{"formula": "titanium carbide", "sg": "P63/mmc", "case": "under an applied pressure of 4 GPa", "xc": "SCAN", "electronic density of states near the Fermi level (within about 0.2 eV) [states/eV per atom]": 0.237, "Fermi-surface average of vF [10⁵ m/s]": 4.491}
{"formula": "HgSnSTe", "sg": "I-4m2", "case": "at the lattice parameters of PbSnSTe", "xc": "PBEsol", "electronic density of states near the Fermi level (within about 0.2 eV) [states/eV per atom]": 0.323}
{"formula": "TiTa2NiSi4", "sg": "Pmm2", "case": "at 3 GPa", "xc": "optB88-vdW", "electronic density of states near the Fermi level (within about 0.2 eV) [states/eV per atom]": 0.667}
{"formula": "RuPd2Si4", "sg": "R-3m", "case": "at the lattice parameters of RuNi2Si4", "xc": "PBEsol", "electronic density of states near the Fermi level (within about 0.2 eV) [states/eV per atom]": 0.336}